DFT (r2SCAN) run on cubic Zn4SeS3 (#215), potassium interstitial (K_i), an ordered alloy (remark: this charge state isn't settled) finished: K–S nearest-neighbour bond length for charge -1 = 2.78 Å